Calculations on Cd2Zn3SeSTe3 (space group No. 8) (Cm atomic arrangement with 56% mixed pairs) with PBEsol yield an average volume per atom of 27.3 Å³/atom.